Computed values

## TaNbIrPt [Pmmm], 193Ir Mössbauer spectrum
r2SCAN results
isomer shift against Ir metal (Ir): 0.83 mm/s

## scandium iridium oxide ScIrO₄ [No. 14], recoil-free γ-ray resonance absorption by iridium-193
r2SCAN results
isomer shift against Ir metal (Ir): -0.20 mm/s

## Ta3Mo2Ir [Cmmm], 193Ir Mössbauer spectrum
r2SCAN results
isomer shift against Ir metal (Ir): 1.27 mm/s

## barium iridium bromide Ba₅IrBr₅ [No. 12], recoil-free γ-ray resonance absorption by iridium-193
r2SCAN+rVV10 results
isomer shift against Ir metal (Ir): 2.86 mm/s

## intermetallic IrZn₇ [No. 225], recoil-free γ-ray resonance absorption by iridium-193
r2SCAN results
isomer shift against Ir metal (Ir): -1.37 mm/s
quadrupole splitting (Ir): 0.00 mm/s

## LaRu2IrB2 [Cmmm], 193Ir Mössbauer spectrum
r2SCAN results
isomer shift against Ir metal (Ir): 0.15 mm/s

## thallium iridium fluoride Tl₃IrF₇ [No. 8], recoil-free γ-ray resonance absorption by iridium-193
r2SCAN+rVV10 results
isomer shift against Ir metal (Ir): -1.73 mm/s

## intermetallic V₂IrPd [No. 59], recoil-free γ-ray resonance absorption by iridium-193
r2SCAN results
isomer shift against Ir metal (Ir): 1.55 mm/s

## intermetallic Ba₄IrAg [No. 15], recoil-free γ-ray resonance absorption by iridium-193
r2SCAN results
isomer shift against Ir metal (Ir): 2.41 mm/s

## IrI3 [R-3], 193Ir Mössbauer spectrum
r2SCAN+rVV10 results
isomer shift against Ir metal (Ir): -1.47 mm/s

## intermetallic Rh₂IrZn [No. 123], recoil-free γ-ray resonance absorption by iridium-193
r2SCAN results
isomer shift against Ir metal (Ir): 0.48 mm/s

## intermetallic LaIrCuGa₅ [No. 44], recoil-free γ-ray resonance absorption by iridium-193
r2SCAN results
isomer shift against Ir metal (Ir): 0.21 mm/s